Computed values

Formula; Symmetry; Method; Unscreened plasma energy of free electrons [eV]; Lowest plasmon [eV]; Plasmonic quality −ε1/ε2 at 633 nm; Sunlight absorbed by an opaque piece [%]; Daylight through a 10 nm film [%]; Width of hyperbolic range [eV]
Sc8Te; I4/mmm, No. 139; DFT-r2SCAN; 1.75; 13.99; 0.18; 44; 33; 0.00